Calculated properties

MACE-MPA-0+D3(BJ) (machine-learned potential) run on ordered Mg0.2Hg0.2Zn0.6S0.6Te0.4 (space group Cm) finished: volume per atom = 24.5 Å^3/atom